Calculated properties

| crystal | system | theory | adsorbate net charge from Bader charge analysis [e] | work-function difference between the surface with and without the adsorbate [eV] | highest harmonic vibrational frequency of the adsorbate [cm-1] |
|---|---|---|---|---|---|
| Ru(acac)3 adsorbed on Ru(10-15) precovered with 1.2 acac per nm² | 1.69 nm² cell, acac: acetylacetonate | rev-vdW-DF2 | -1.27 | -0.85 | 3093 |